crystal, space group, case, method, result, observed
YAl2, Fd-3m, +1% biaxial strain in the (001) plane, PW91, D(E) averaged from about 0.2 eV below to about 0.2 eV above EF 0.590 states/eV per atom; strain energy 2.308 meV/atom; ⟨σ∥⟩ (tension positive) 1.824 GPa, -
Ni (nickel), -, -, revPBE, D(E) averaged from about 0.2 eV below to about 0.2 eV above EF 1.586 states/eV per atom; average Fermi velocity 2.940 10⁵ m/s; spin polarisation of the electronic states near the Fermi level -78.66 %; maximum local spin moment 0.653 μ_B, "ordered moment = 0.6 μB (fcc, for Ni, 0 K, neutron diffraction)"